compound, case, theory, remark, result
V_In close to the interface of Al2O3 and In-terminated InP(001), "1.2 Å into the InP from interface 1, the upper cation-terminated (001) face of InP against Al2O3, at a site bonded to 2 O + 2 P", hybrid DFT (HSE06), one site in one model; the defect moves or rebonds away from this site; a charge may be bound only by the small cell; this method missed its lab check, "isotropic hyperfine coupling constant A_iso of the 115In nucleus with the most spin density, charge state +2 2930.8 MHz"
interstitially incorporated Au in amorphous W50Si20N30, "relaxed from the largest voids, mean over sites", PBEsol on r2SCAN geometries, "not checked against measurements; a learned potential made the glass; an estimate, as the glass settled further at some sites", formation energy in the Au-rich limit (bulk Au reference) 1.00 eV
amorphous InGaZnO_x (In/Ga/Zn molar ratio 2/1/2), "random atom, defect-free", HSE06 ΔSCF on r2SCAN geometries, not checked against measurements; a learned potential made the glass, mean Zn 2p core-level binding-energy shift over 14 sites (relative to the Zn mean in the defect-free film) 0.01 eV; Zn 2p core-level binding energy shift relative to the Zn average in the defect-free film (minimum over 14 sites) -0.36 eV; Zn 2p BE shift vs. the defect-free film's Zn mean (highest of 14 sites) 0.40 eV; 1σ spread of the Zn 2p core-level binding-energy shift over 14 sites 0.21 eV; Zn 2p BE shift vs. the defect-free film's Zn mean (average of the 9 sites with 4 O as bonded neighbors) 0.05 eV; Zn 2p BE shift vs. the defect-free film's Zn mean (average of the 5 sites with 5 O as bonded neighbors) -0.06 eV
oxygen adatom on PF3-precovered ruthenium (0001) (2.9 × 10¹⁴ PF3 per cm²), 1.02 nm² cell, r2SCAN+rVV10//rev-vdW-DF2, the same calculation in rev-vdW-DF2 missed its lab check on clean surfaces, ΔE_form (ref. H2O(g) and H2(g)) -0.64 eV; change in adsorption energy relative to the clean surface (positive = weaker binding) 0.08 eV
solid Gd(thd)3(bipy), "molecular crystal, space group P-1, 2 formula units per primitive cell, hypothetical packing copied from the Dy analogue", rev-vdW-DF2, "this method missed its lab check on differences between like compounds; melting and decomposition are ignored; this method overstates metal-organics' vapor pressures, on average over tenfold; this functional's sublimation energies depend on the pseudopotentials", log₁₀(P_sat/Pa) at 25 °C -12.7; log₁₀(P_sat/Pa) at 200 °C 0.4; log₁₀(P_sat/Pa) at 250 °C 2.6; log₁₀(P_sat/Pa) at 300 °C 4.3; solid–vapour equilibrium temperature at 1 Torr 512 K
HCOOH* → COOH* + H* on acac-precovered Rh(111) (1.3 acac/nm²), "1.57 nm² cell, acac: acetylacetonate", rev-vdW-DF2, this method missed its lab check on clean surfaces' barriers, Ea from the adsorbed reactant 0.49 eV; transition-state energy relative to the separately adsorbed products 1.21 eV
OH-terminated α-cristobalite SiO2(101) bearing 4.9 single Si–OH groups per square nanometer, "C atom (in C8H23OSb2Si2; bonded to 3 H and C) of the adsorbed product of the step O-Sb(OEt)2* + Sb(SiMe3)3 → O-Sb(OEt)(Sb(SiMe3)2)* + SiMe3(OEt) (earlier: Sb(OEt)3 binds at O-H and loses OEt as EtOH), coverage 0.61 per nm²", HSE06 ΔSCF on r2SCAN+rVV10 geometries, "not checked against measurements; the product may have lower forms; less sure, as electrons probably drifted into a level that the hole pulls down", core-level C 1s binding-energy shift (relative to C bonded to 3 H and C in gaseous Sb(OEt)3) -0.17 eV
gaseous AlCl2(hmds)⁻, "doublet, anion of: (bis(trimethylsilyl)amido)dichloroaluminium", ωB97X-D3(BJ), -, Hirshfeld atomic charge of Al 0.22 e; Hirshfeld atomic charge of each Cl -0.32 e; net Hirshfeld charge on the bis(trimethylsilyl)amide (HMDS) ligand -0.55 e; Hirshfeld atomic spin population of aluminum 0.68; Hirshfeld spin population on each Cl atom 0.08; Hirshfeld spin population on the bis(trimethylsilyl)amido ligand 0.17